DFT results

formula, case, theory, remark, C_Q(¹⁷O) [MHz]
low-density a-InGaZnO₄ model with ρ = 5.53 g·cm⁻³, "O atom (bonded to 2 In, 1 Ga and 1 Zn at 1.92 to 2.31 Å), defect-free, quenched sample 2", HSE06 on r²SCAN geometries, such values missed their lab check; a learned potential made the glass, 4.23